At the hybrid DFT (HSE06) level, IrNi2Si4 in No. 166 shows an elastic constant C33 of 380.3 GPa, an elastic constant C44 of 102.8 GPa, a Poisson's ratio (Hill average) of 0.328, a longitudinal speed of sound in a polycrystal of 6.052 km/s, a transverse speed of sound in a polycrystal of 3.064 km/s and an elastic Debye temperature of 430.5 K.
According to mBJ, NaYSSe in No. 160 has an onset of strong absorption (10 per μm) of 3.616 eV, a reflectance at 589 nm of 16.31 %, a refractive index at 589 nm of 2.355, an extinction coefficient at 589 nm of 0.000, a refractive index at 193 nm of 2.091 and an extinction coefficient at 193 nm of 1.669.